compound & symmetry & case & functional & result \\
\hline
hafnium zirconium aluminum nitride (HfZr₅Al₃N₃) & Cm & at the lattice parameters of HfZr₅Ga₃N₃ & r²SCAN+rVV10+SOC & density of electronic states g(E) within roughly 0.4 eV on either side of the Fermi level 0.361 states/eV per atom \\
lutetium scandium boride (Lu₃ScB₈) & P6/mmm & biaxial ε∥ = +2%, (112̄0) plane & hybrid DFT (HSE06) & density of electronic states g(E) within roughly 0.4 eV on either side of the Fermi level 0.228 states/eV per atom; strain energy Es 12.55 meV/atom; avg. in-plane stress (+ = tension) 8.816 GPa \\
V2AlZn2 & P1 & - & optB88-vdW & density of electronic states g(E) within roughly 0.4 eV on either side of the Fermi level 0.756 states/eV per atom \\
IrCuAl4 & P4/mcc & - & rev-vdW-DF2 & density of electronic states g(E) within roughly 0.4 eV on either side of the Fermi level 0.408 states/eV per atom \\
barium calcium silicide (BaCa₂Si₆) & R3̄ & - & DFT-PBEsol & density of electronic states g(E) within roughly 0.4 eV on either side of the Fermi level 0.226 states/eV per atom; GH 36.59 GPa; Young's modulus (Voigt–Reuss–Hill average) 91.73 GPa; highest phonon frequency at q = 0 for the cell used in the calculation 426.7 cm-1; alloy formation enthalpy from the P3̄m1 parent compounds BaSi₂ and CaSi₂ 14.51 meV/atom; Poisson's ratio (Hill) 0.254 \\
Sr4ZnAu & P4/mmm & - & vdW-DF3-opt1 & density of electronic states g(E) within roughly 0.4 eV on either side of the Fermi level 1.111 states/eV per atom \\
Zn₂Sn₂AsBi₃ & C2 & - & DFT (r2SCAN) & density of electronic states g(E) within roughly 0.4 eV on either side of the Fermi level 0.076 states/eV per atom; highest phonon frequency at q = 0 for the cell used in the calculation 224.2 cm-1 \\
ordered Zr₀.₅Ti₁.₅Mo₃Cr & R3m & at the lattice parameters of Hf₃ZrMo₆Cr₂ & AM05 & density of electronic states g(E) within roughly 0.4 eV on either side of the Fermi level 0.762 states/eV per atom \\
FeRu₂Al intermetallic & R3̄m & - & MS2 & density of electronic states g(E) within roughly 0.4 eV on either side of the Fermi level 0.611 states/eV per atom; maximum local spin moment 2.804 μ_B \\
tantalum niobium gallium boride (TaNbGaB) & Cm & - & r²SCAN+D3(BJ) & density of electronic states g(E) within roughly 0.4 eV on either side of the Fermi level 0.318 states/eV per atom \\
TiV₂Mn intermetallic & Immm & - & AM05 & density of electronic states g(E) within roughly 0.4 eV on either side of the Fermi level 1.048 states/eV per atom \\
MgScNi₄ intermetallic & F4̄3m & - & vdW-DF2 & density of electronic states g(E) within roughly 0.4 eV on either side of the Fermi level 0.810 states/eV per atom \\